DFT results

GGA-PBEsol gives cubic TiZr31N32 in Pm-3m an energy of formation of -1.93 eV/atom.
r²SCAN gives cubic ZnAg2Mg in Fm-3m a shear modulus of 28 GPa and a Young's modulus of 77 GPa.
r²SCAN+rVV10 predicts that AcAlO3 in Pm-3m has a density-of-states mass of the electrons of 0.71 mₑ, a density-of-states mass of the holes of 6.68 mₑ, an electrons' least distance to the next band, among the states near their edge of 0.00 eV, an electron mass in the lightest direction of 0.45 mₑ, an electron mass in the heaviest direction of 0.45 mₑ and a distance from the electrons' edge to the other spin's of 0.00 eV.
r²SCAN+rVV10 gives monoclinic GeAsTe3 in P2_1/m a bulk modulus of 34 GPa.
r²SCAN gives tetragonal Ta3Ge2 in P4/mbm a shear modulus of 97 GPa and a Young's modulus of 251 GPa.
r²SCAN gives monoclinic Zn3Au2Ba in C2/m an energy of formation of -0.45 eV/atom.
r²SCAN predicts that tetragonal Cu6ScSi2 in P4/mmm has an energy of the cheapest swap of two unlike atoms of 0.44 eV.
HSE predicts that tetragonal Sn3NaK3Se8 in P4/nbm has a calculated least direct gap of 2.43 eV and a calculated band gap with spin-orbit coupling of 2.32 eV. As measured, Sn3NaK3Se8 (tetragonal) has a band gap of 2.2 eV.
r²SCAN predicts that fluorine dissolved at low concentration in tetragonal Ta3ZrC4 in I4/mmm has a heat of solution of F on C's site of -2.62 eV, a heat of solution of F on C's site at saturation of 1.98 eV and a change of volume by one atom of F on C's site of 5.5 Å³.
the study of a defect in HSE06 (with r²SCAN+rVV10's lattice and size correction) gives the Se interstitial (Se_i) in NbS3-I in P-1 a defect's acceptor level by HSE06, above the valence-band top of 1.02 eV and a defect's deepest level by HSE06, from the nearer band edge of 0.11 eV.
r²SCAN gives orthorhombic Mo2V3B6 in Cmmm an energy of formation of -0.73 eV/atom.
r²SCAN predicts that tetragonal FeTa8 in I4/mmm has a bulk modulus of 193 GPa.
r²SCAN+rVV10 predicts that triclinic TlSbSeS in P-1 has a density of 6.56 g/cm³, an energy above competing phases of 7 meV/atom and a cohesive energy of 3.13 eV/atom.
r²SCAN+rVV10 predicts that a (102) slab of tetragonal Cu3AsTe4 in I-42m has a work function of 5.14 eV.
r²SCAN+rVV10 predicts that orthorhombic TiLaO3 has a bulk modulus of 173 GPa.
r²SCAN gives orthorhombic Al4CoMg in Pmma a shear modulus of 59 GPa and a Young's modulus of 147 GPa.
r²SCAN gives a (101) slab of orthorhombic GaRhTa in Pnma a surface energy of 1.98 J/m2.
r²SCAN predicts that a (001) slab of monoclinic Sc8As4Se3 in C2/m (remark: on the Sc4As3 side of (001), with the saddle 0.06 eV below the gas) has a barrier to splitting gaseous NH3 in r2SCAN of 0.00 eV.
HSE gives hexagonal Ge2Sb2Te5 in P-3m1 a calculated band gap of 0.53 eV. As measured, it has an optical gap of 0.5 eV (hexagonal).
r²SCAN predicts that rhombohedral Sr6YRhB6O18 in R-3 has a bulk modulus of 92 GPa.
HSE gives monoclinic Mo2MnSe4 in C2/m a calculated least direct gap of 1.07 eV and a calculated band gap with spin-orbit coupling of 1.07 eV.
r²SCAN gives DyOsB2 in Pnma an energy of formation of -0.65 eV/atom.
r²SCAN gives a (121) slab of orthorhombic V5SiC2 in Immm a surface energy of 2.61 J/m2.
r²SCAN+rVV10 gives Li2TcF6 in P42/mnm a calculated band gap of 2.71 eV.